{"formula": "CuAu4Zn4", "sg": "I4/mmm", "xc": "r2SCAN meta-GGA", "unscreened plasma energy of free electrons [eV]": 8.30, "least unscreened plasma energy over polarisations [eV]": 8.23, "plasmonic quality −ε1/ε2 at 633 nm": 1.5, "sunlight absorbed by an opaque piece [%]": 18, "daylight through a 10 nm film [%]": 32, "width of hyperbolic range [eV]": 0.00}
{"formula": "Ba16Rh3Au5", "sg": "Cm", "xc": "r2SCAN meta-GGA", "states at the Fermi level [per eV per atom]": 0.63}